Computed values

Crystal, Space group, System, Method, Result
HfTi2N3 (10-10) surface, "P-3m1, trigonal", d_slab = 7.9 Å, PBEsol, mean nearest-neighbour (NN) spacing 2.018 Å; film thickness t from the outermost nuclear positions 6.754 Å; minimum interatomic distance 1.942 Å
Pd2HgCoO4 (100) surface, "C2/m, monoclinic", d_slab = 11.8 Å, LDA, mean nearest-neighbour (NN) spacing 1.890 Å; film thickness t from the outermost nuclear positions 11.37 Å; minimum interatomic distance 1.791 Å
MgZnO2 (11-20) surface, "P3m1, trigonal", d_slab = 4.9 Å, r2SCAN, mean nearest-neighbour (NN) spacing 1.903 Å; film thickness t from the outermost nuclear positions 3.263 Å; minimum interatomic distance 1.864 Å
Fe (001) surface, "Fm-3m, cubic", d_slab = 3.4 Å, PBEsol, mean nearest-neighbour (NN) spacing 2.419 Å; film thickness t from the outermost nuclear positions 1.879 Å; minimum interatomic distance 2.419 Å
BaIn4, I4/mmm, "(100) surface, 9.9 Å film", PBEsol, mean nearest-neighbour (NN) spacing 3.098 Å; film thickness t from the outermost nuclear positions 7.879 Å; minimum interatomic distance 2.906 Å
antifluorite Mg2Sn, Fm-3m, "(111) surface, 15.7 Å film", PBE, mean nearest-neighbour (NN) spacing 2.903 Å; film thickness t from the outermost nuclear positions 13.20 Å; minimum interatomic distance 2.840 Å
Nb2O5 (010) surface, "Pmmn, orthorhombic", d_slab = 12.9 Å, PBEsol, mean nearest-neighbour (NN) spacing 1.845 Å; film thickness t from the outermost nuclear positions 10.93 Å; minimum interatomic distance 1.760 Å
Ir2ZnB2 (101) surface, "I4/mmm, tetragonal", d_slab = 5.8 Å, PBEsol, mean nearest-neighbour (NN) spacing 2.159 Å; film thickness t from the outermost nuclear positions 5.055 Å; minimum interatomic distance 2.027 Å
zinc-blende ZnS (110) surface, -, d_slab = 13.3 Å, PBEsol, mean nearest-neighbour (NN) spacing 2.288 Å; film thickness t from the outermost nuclear positions 11.66 Å; minimum interatomic distance 2.246 Å
Cd2SeTe (11-20) surface, "P3m1, trigonal", d_slab = 4.5 Å, PBE, mean nearest-neighbour (NN) spacing 2.655 Å; film thickness t from the outermost nuclear positions 3.004 Å; minimum interatomic distance 2.606 Å
Ag3In, -, "(111)-oriented slab, approx. thickness 10 Å, Au instead of the outermost In", PBEsol, mean nearest-neighbour (NN) spacing 2.860 Å; vertical distance between the top and bottom atoms 7.062 Å; substituent–host nearest-neighbor distance in the film 2.848 Å
ScAlO3 (11-20) surface, "R3c, rhombohedral", d_slab = 10.2 Å, PBE, mean nearest-neighbour (NN) spacing 1.899 Å; film thickness t from the outermost nuclear positions 9.306 Å; minimum interatomic distance 1.810 Å
AuSb2 (001) surface, "Pa-3, cubic", d_slab = 6.8 Å, PBE, mean nearest-neighbour (NN) spacing 2.752 Å; film thickness t from the outermost nuclear positions 4.988 Å; minimum interatomic distance 2.749 Å
rock-salt TaC (110) surface, "Fm-3m, cubic", d_slab = 7.9 Å, PBE, mean nearest-neighbour (NN) spacing 2.154 Å; film thickness t from the outermost nuclear positions 6.346 Å; minimum interatomic distance 2.095 Å
Ta2AsP (010) surface, "Imm2, orthorhombic", d_slab = 5.1 Å, PBE, mean nearest-neighbour (NN) spacing 2.506 Å; film thickness t from the outermost nuclear positions 3.682 Å; minimum interatomic distance 2.446 Å
VSnO4 (100) surface, "Cmmm, orthorhombic", d_slab = 6.5 Å, PBEsol, mean nearest-neighbour (NN) spacing 1.880 Å; film thickness t from the outermost nuclear positions 6.404 Å; minimum interatomic distance 1.719 Å